Simulation summary

DFT-PBEsol predicts that Sr₂RuGa in R3m, no. 160 (at a pressure of 1.5 GPa) has an average volume per atom of 30 Å3/atom.
DFT-r2SCAN predicts that Rb₃PSe₄ in I4̄3m, no. 217 has a directionally averaged hole effective mass (harmonic mean) of 1.455 m_e.
rev-vdW-DF2 gives ZnGa₂STe₂Se in P1, no. 1 (+0.8% (100) biaxial strain) an E_strain of 0.637 meV atom⁻¹ and a mean in-plane stress σ_∥ (positive = tensile) of 0.530 GPa.
DFT-r2SCAN predicts that Ba₂Ca₂Au₄As₃P in Cm, no. 8 (at a pressure of 3 GPa) has an average volume per atom of 23 Å3/atom.
r2SCAN+rVV10 gives Ge₃Te₄ in R3̄m, no. 166 (remark: doubtful) a DOS within ~0.2 eV of E_F of 0.481 states/eV per atom.
DFT-HSE06 predicts that AlSnGe₂C₃N in Pm, no. 6 has an average volume per atom of 13 Å3/atom.
HSE12 predicts that YZnGa in P6₃mc, no. 186 (remark: without LO-TO splitting) has an ω_max(Γ) of 216 cm-1.
DFT-PBEsol predicts that cubic Cs₂HfBr₆ has an average volume per atom of 35 Å3/atom.
DFT-PBEsol gives In6TeS12 in R-3 (remark: without LO-TO splitting) an ω_max(Γ) of 302 cm-1.
DFT-HSE06 predicts that ordered Sn₀.₅Ge₀.₅ in P3m1, no. 156 (at a pressure of 4.5 GPa) (remark: without LO-TO splitting) has an ω_max(Γ) of 264 cm-1.
DFT-PBEsol gives brownmillerite Sr2In2O5 in Ima2 (+2.4% biaxial strain in the (100) plane, other dimensions held) a computed E_gap of 1.0 eV.
DFT-r2SCAN predicts that CaAuInGa in C2/m has a shortest Ga nearest-neighbour distance of 2.683 Å and a d_max from Ga to its first coordination shell of 3.063 Å.
WC gives CsAg₂F₃ in Immm, no. 71 (remark: without LO-TO splitting) an ω_max(Γ) of 319 cm-1.
TASK predicts that SrCa₂P₂ in P3̄m1, no. 164 has a CBM effective mass of 0.84 m_e.
DFT-r2SCAN gives CsCdAs in C2/m, no. 12 (in the unit cell of CsZnAs) (remark: without LO-TO splitting) an ω_max(Γ) of 240 cm-1.
DFT-r2SCAN predicts that CdPbSTe in Pmm2 has a ρ_calc of 6.572 g/cm3, a nearest-neighbor distance averaged over all atoms of 2.756 Å, a cell length a of 4.418 Å, a b-axis lattice constant of 5.728 Å, a lattice parameter c of 4.786 Å and an average distance from the Pb site to its 4 nearest neighbors of 2.996 Å.